* Mg₅CdS₆ in C2/m, No. 12: r2SCAN principal component of the electric field gradient at the cadmium site 0.86 ×10²¹ V/m², electric field gradient asymmetry η at the cadmium nucleus 0.28
* MgBi2 in C2/m: r²SCAN+rVV10 interband imaginary permittivity ε″ at 0.5 eV 42, interband imaginary permittivity ε″ at 0.75 eV 41, interband imaginary permittivity ε″ at 1 eV 42, interband imaginary permittivity ε″ at 1.25 eV 32, interband imaginary permittivity ε″ at 1.5 eV 28, interband imaginary permittivity ε″ at 2 eV 27
* C₁₂H₁₀Br₂N₂ in P2₁/c, No. 14: r²SCAN+rVV10 elastic tensor component C44 10.3 GPa, elastic tensor component C55 9.5 GPa, elastic tensor component C66 2.2 GPa, elastic tensor component C15 -1.4 GPa, elastic tensor component C25 2.9 GPa, elastic tensor component C35 1.1 GPa
* SrRhSi in P4/nmm: r²SCAN+rVV10 average QTAIM charge of Sr 1.21 e, average QTAIM charge of Rh -1.06 e, average QTAIM charge of Si -0.15 e
* Pt2NiIn in P4/mmm: r2SCAN (remark: metallic, and in good metals electrons carry most of the heat) ratio of bulk to shear moduli (K/G) 2.53, longitudinal wave velocity 4.44 km s⁻¹, transverse sound velocity 2.26 km s⁻¹, average sound velocity 2.53 km s⁻¹, Debye temperature (ΘD) 304 K, κph,min 0.81 W m-1 K-1
* La₆Ru₂PtCl₃ in C2/m, No. 12: r²SCAN+rVV10 closest La–Ru contact distance 2.81 Å, closest La–Pt contact distance 2.92 Å, closest La–Cl contact distance 3.16 Å
* antiperovskite MgCo₃C: r2SCAN calculated band gap Eg 0.0 eV
* Na2SnSi2O7 in P-1: r2SCAN conduction-band density-of-states effective mass 0.46 m0, electron effective density of states (Nc) at 300 K 7.8e+18 per cm³, energy of the next conduction band above the lowest one 1.63 eV, effective mass of holes 3.5 m0, density-of-states mass md* for holes 5.0 m0, valence band effective density of states Nv at 300 K 2.8e+20 per cm³
* Sr₂TmMoO₆ in C2/m, No. 12: HSE06 (remark: 4f moments left out) largest magnitude of the magnetisation integrated over one Mo-centred atomic sphere 0.50 μ_B
* HfTa₂Pd₉ in I4/mmm, No. 139: r2SCAN per-atom electron population of the occupied Hf(5d) states 2.8, DOS-weighted average of E − EF over occupied Hf 5d states -3.00 eV, per-atom electron population of the occupied Ta(5d) states 3.7, DOS-weighted average of E − EF over occupied Ta 5d states -3.21 eV, per-atom electron population of the occupied Pd(4d) states 9.2, DOS-weighted average of E − EF over occupied Pd 4d states -3.45 eV
* Y3Ir2PtIn3 in P-62m: r2SCAN unscreened free-electron (Drude) plasma energy 3.73 eV, minimum Drude plasma frequency over polarization directions 2.92 eV, lowest plasmon energy ħω_pl 13.85 eV, localized surface plasmon resonance quality factor −ε1/ε2 at 633 nm 0.01, solar absorptance of an opaque sample 42 %, luminous transmittance T_lum for a 10 nm thin film 30 %
* SrCa₆Mg₆ in Immm, No. 71: r2SCAN formation enthalpy 0.0 eV per atom